PBEsol on HSE06 geometries gives Al on Si's site next to Be on Si's site in 4H-SiC in P63mc (4H polytype, charge -1, spin 1, on the hexagonal site of Si and the hexagonal site of Si, about C1 symmetry, nucleus: C with 3 Si at 1.85 to 1.87 Å and 1 Al at 2.01 Å, 5.46 Å from the atom with the most spin) (remark: the ground state is unsure) an isotropic ¹³C hyperfine coupling constant of 5.05 MHz, a ¹³C anisotropic hyperfine parameter b (A∥ = a + 2b) of 5.22 MHz and an atomic spin population (Voronoi partitioning) of 0.109 electrons. RPBE//rev-vdW-DF2 gives SiH2I2_ad on the Si termination of tetragonal MoSi2(112) already bearing I adatoms at an areal density of 5.6 nm⁻² (cell cross-section 1.24 nm^2) (remark: the same calculation in rev-vdW-DF2 missed its lab check on clean surfaces; the surface itself rearranges; the search may have missed a lower arrangement of the layer) a chemisorption or physisorption energy (negative if bound) of 0.26 eV and a change in adsorption energy relative to the clean surface (positive = weaker binding) of 0.09 eV. r2SCAN+rVV10 predicts that polar Pca2₁ HfO2 with cation-site fractions of 6.25% Al and 6.25% Ta ((001) film, 0% biaxial strain, Hf28Al2Ta2O64 SQS cell, homogeneous polarization switching via Pbcm with O crossing the cation planes) (remark: not checked against measurements) has a ΔEsw (switching barrier) of 164.3 meV per formula unit, a reaction energy of polarization switching, E_final − E_initial, without dopant rearrangement of 2.3 meV per formula unit and a Psp (half the switching charge along c) of 74.0 μC/cm². RPBE//r2SCAN+rVV10 predicts that the removal of one surface atom as H2O(g) on MgO(111) pre-hydroxylated to 13.1 bridging OH per nm², with 6.6 HCl per nm² subsequently adsorbed (0.92 nm^2 surface supercell) (remark: not checked against measurements; a rebuilt layer, which a real surface needn't reach; an upper bound) has a lowest removal energy found among the sites, with any ligands supplied by the surface of 1.10 eV. RPBE//r2SCAN+rVV10 predicts that the etch step F(g) → F (on the site's own Si), with the surface's Si-Si (the named bond) parted (the first reaction of F• near the Si-Si back bond of (*Si)2SiCl2; once the site has reacted with 1 Cl2) on Si(100)-(2×1), with one Cl on each dimer atom (1.18 nm² cell) (remark: not checked against measurements; includes the strain of a crowded layer) has a reactant adsorption energy before reaction (negative means binding) of -0.62 eV. DD-PBE0 on HSE06 geometries gives the Hf_{Al}–H_{i} pair in wurtzite AlN in P63mc, no. 186 (charge +1, spin 1/2, about Cs symmetry, nucleus: Al with 4 N at 1.88 to 1.90 Å, 4.06 Å from the atom with the most spin) (remark: this charge is never the stable one; the isotropic part lacks core polarization) a ²⁷Al isotropic hyperfine coupling constant of 20.3 MHz and a b(²⁷Al) = (A∥ − A_iso)/2 of 2.26 MHz. DFT-LDA gives rutile TiO2 with 1 Lu for Ti and 1 F for O in 16 formula units (lowest arrangement found, stress-free, space group Cm, the ideal rutile cell's axes a ≤ b) (remark: not checked against measurements; the rutile cell can't hold a distortion that may lower it) a length of lattice vector a of 4.576 Å, a unit-cell edge length b of 4.576 Å, a c-axis length of 2.946 Å, a formula-unit volume of 30.85 Å^3 and a maximum deviation of the cell angles from 90° of 0.2 °. r2SCAN on r2SCAN+rVV10 geometries predicts that a C atom (in CH4, which has no bond to the surface; bonded to 4 H) of reacted AlHMe2 (split into CH3Al (on F) and CH4 (with no bond to the surface)) on fluorinated (-111) face of monoclinic-phase HfO2 carrying 18.3 fluorine atoms per square nanometer (θ = 0.76 nm⁻²) (remark: the surface is metastable, as it has a lower form; other products may be lower) has a ground-state Bader charge of C of 0.02 e, an atoms-in-molecules (AIM) charge on C with the core vacancy present and its charge counted of -1.15 e and a Bader electron gain ΔN of the adsorbate in response to core ionization (overestimates the transferred charge) of 0.04. HISS predicts that In substituting for Hf near the a-HfO2/a-InGaZnO4 interface (6-coordinated site (all O) in amorphous HfO2, 0.4 Å away from interface 1) (remark: one site in one model; includes a wider rearrangement of the stack; involves a charge at which the stack's own anions bond to each other; not converged with the cell's size; the same calculation in HSE06 missed its lab check) has a Hubbard U of the defect level, U_eff, with q = 0 as the middle charge state of -1.14 eV. RPBE + transition-state theory with a kT/h prefactor gives a Ga dangling bond (backed by three As) near the interface of Al2O3 on In0.5Ga0.5As(110) (0.8 Å into the In0.5Ga0.5As from interface 2, the lower (110) face of In0.5Ga0.5As against Al2O3, total charge 0, reaction: Ga-H → bare Ga + H in a nearby bond) (remark: one path at one site in one model; the bonds that change differ from those named; not checked against measurements) a log10(k_forward [s⁻¹]), ZPE included, at 125 °C of -3.6 and a log10(k_forward [s⁻¹]), ZPE included, at 400 °C of 3.4. r²SCAN predicts that O on C's site next to O on C's site in C in Fd-3m (charge -1, Cs but nearly C2h symmetry, atom: the defect's O with the longer distance to its nearest C, with 2 C as neighbours) has an on-site force constant along the stiffest axis (all other atoms fixed) of 48.7 eV/Å², a second-largest eigenvalue of the single-atom Hessian (all other atoms frozen) of 35.2 eV/Å² and a self-force constant along the softest principal axis with the rest of the lattice frozen of 10.4 eV/Å². r2SCAN+rVV10 gives the band of the O-H stretch of weakly hydrogen-bonded OH bonded to Si (the lower in wavenumber of 2 such; one mode per cell) at the reacting site before the step O-H* + Ru(EtCp)(dmpd) → O-Ru(dmpd)* + EtCpH (dmpd = 2,4-dimethylpentadienyl) on α-cristobalite SiO2(101) with 4.9 single silanols per nm² (1.6 nm² cell) an average length of the stretching bonds of 0.968 Å, a Cartesian harmonic force constant k coupling the two atoms along their bond of 47.1 eV/Å² and a d(H···O) of 2.30 Å. r2SCAN on HSE06 geometries predicts that a W_{Ga} center in zinc-blende GaP (charge +1, spin 1, about Td symmetry, nucleus: P with 1 W at 2.36 Å and 3 Ga at 2.40 Å, 2.36 Å from the atom with the most spin, mean of 4 alike) (remark: the isotropic part lacks core polarization) has an A_iso(³¹P) of -41.7 MHz and a b(³¹P) (A∥ = a + 2b) of -2.80 MHz. HSE06 on r2SCAN geometries predicts that an additional cesium atom in the amorphous La2O3 matrix (charge q = +1, EF − E_VBM = Eg/2, mean of the per-cell minimum-energy sites) (remark: not checked against measurements; a learned potential made the glass; the glass settled further in some cells; this method may prefer other sites) has a solution energy relative to a free cesium atom of -1.13 eV. HISS predicts that near-interfacial O_i defect in an a-HfO2/a-Al2O3 stack (5.8 Å from interface 1 in a-HfO2, coordinated by 3 Hf and 1 O in the +2 charge state and by 4 Hf in the -2 charge state) (remark: one site in one model; the same calculation in HSE06 missed its lab check) has a thermodynamic charge-state transition energy (+2/0) measured from the valence band top of amorphous HfO2 of 1.57 eV. HSE gives a Be_{i} center in zinc-blende InP (most stable configuration on the diffusion path) (remark: a rival form or path lies close; the same calculation in r2SCAN missed its lab check) a relaxation volume of the defect with charge +2, electron chemical potential at the VBM of 11.4 Å^3 and a defect relaxation volume in charge state +2 at EF = E_CBM of 39.7 Å^3. RPBE//r2SCAN+rVV10 predicts that the etch step NF3(g) → F (on 1 Al) + NF2 (on 1 O), with the surface's O-Al and O-Al formed (NF3 breaking its N-F bond) on bare α-Al2O3(0001) (1.37 nm² cell) (remark: not checked against measurements) has a reactant adsorption energy before reaction (negative means binding) of -0.05 eV, a ΔE from the separated reactants to the product of -1.12 eV and an E_product − E_reactants for the same dissociation (reactants separated, product the lowest in energy found and possibly bonded otherwise than written) of -1.61 eV. r2SCAN ΔSCF on r2SCAN+rVV10 geometries predicts that a surface O atom (bonded to H and Sn, and to Al of the adsorbate; donating an H bond to O; 0.1 Å above the adsorbate-free surface's top heavy atom) beside the adsorbed product of the step O-H* + AlMe3 → O-AlMe2* + CH4 on hydroxylated rutile SnO2(110), with 4.7 terminal OH and 4.7 bridging OH per nm² (coverage 0.78 per nm²) (remark: its lab check passed, but had no case like this; the product may have lower forms) has an O 1s core-level binding energy (CLBE, from the surface's pre-adsorption vacuum level, aligned to one measured peak) of 537.51 eV, an O 1s CLS relative to the substrate component of 1.51 eV, an initial-state O 1s chemical shift referenced to the substrate signal of 0.33 eV and a relaxation contribution to the O 1s chemical shift with respect to the substrate peak of 1.18 eV. TASK on r2SCAN geometries gives In2O3 (Ia-3) with Pb on 6.25% of the In sites (1.9×10²¹ cm⁻³) (periodic array of neutral dopants, site beside 6 O, at the undoped r2SCAN lattice, site symmetry 2, no spin-orbit coupling) (remark: not checked against measurements; another form is close in energy, and other methods may prefer it; its carriers are neither clearly free nor bound) a mean energy of the minority-spin Pb s level in the conduction band (above the valence band edge) of 3.00 eV, a bottom of the minority-spin Pb s level in the conduction band (above the valence band edge) of 2.69 eV, a top of the minority-spin Pb s level in the conduction band (above the valence band edge) of 3.12 eV, a filling of the minority-spin Pb s level in the conduction band of 0.0 % and a share on Pb of the minority-spin Pb s level in the conduction band of 36 %. PBEsol ΔSCF on HSE06 geometries predicts that a Ga atom (bonded to 3 O at 1.92 to 1.99 Å and 1 Hf at 3.13 Å; 1.5 Å from the defect's centre; 0.5 Å into the amorphous InGaZn4O7 from the interface) at an O vacancy (charge 0; 0.6 Å into the amorphous InGaZn4O7 from the interface) in a stack of a-HfO2/a-InGaZn4O7 stack (remark: atoms' shifts narrowly missed their lab check; one small model of the interface) has a ΔBE(Ga 2p) vs. the interior mean of defect-free amorphous InGaZn4O7 of -0.83 eV, an initial-state part of ΔEB(Ga 2p) w.r.t. the mean EB of interior sites in amorphous InGaZn4O7 with the defect absent of -0.14 eV and a final-state term in ΔEB(Ga 2p), taking the interior mean of the defect-free amorphous InGaZn4O7 as zero of -0.69 eV. HSE gives the Ta_{Zr}–H_{i} pair in m-ZrO2 (most stable geometry for each charge state) (remark: not checked against measurements) a P_min (q = 0), lowest principal value of the elastic dipole tensor Pij (P > 0 for expansion) of -6.8 eV, a median of the three elastic dipole tensor eigenvalues for the defect with charge 0 (positive when the crystal tends to expand) of -2.4 eV and a P1 in the 0 charge state (elastic dipole principal values ordered P1 ≥ P2 ≥ P3, positive for dilatation of the crystal) of -0.8 eV. RPBE + harmonic transition-state theory on rescaled rev-vdW-DF2 geometries and vibrations predicts that Si diffusion toward the bulk at the Rh(111) surface (Si coverage 1.8 nm⁻², inward, lowest-energy surface site → lowest-energy site at 2.15–4.3 Å depth) (remark: not checked against measurements; the saddle leads to a state with a displaced host atom) has a log10 k (k in s⁻¹) at 200 °C of -14.8, a log10 k (k in s⁻¹) at 300 °C of -10.0 and a log10 k (k in s⁻¹) at 400 °C of -6.6. r2SCAN+rVV10 predicts that HNMe2 adsorbed on Ge(111), with one H on each top Ge atom (coverage 0.80 per nm², intact) (remark: not checked against measurements) has an E_slab+ads − E_slab − E_ads,free of -0.28 eV. r²SCAN gives Cl-doped α-Ga2O3 (R-3c) with 2.08% of the O sites substituted (1.3×10²¹ cm⁻³) (non-SOC calculation, ordered array of neutral impurities, host at its undoped r2SCAN lattice constants) (remark: not checked against measurements) a rigid-band Fermi level above the CBM of the pristine host at the same electron density of 1.280 eV and an electronic density of states at EF from the undoped band structure, rigidly filled with the same number of conduction electrons of 2e+21 per eV per cm³.